DFT results

With DFT (PBEsol), we obtain for a bromine dopant on a selenium site (Br_{Se}) (3-fold site) in Ir3Te4Se4 [P-1, triclinic] (1 in 12) a near-Fermi-level density of states (DOS, window half-width ≈ 0.4 eV) of 0.369 states/eV per atom.

With DFT-LDA, we obtain for double perovskite Cs2NaScCl6 [Fm-3m] a calculated widest DOS gap near the Fermi level E_F of 3.942 eV and a calculated E_LUMO − E_HOMO of 3.942 eV.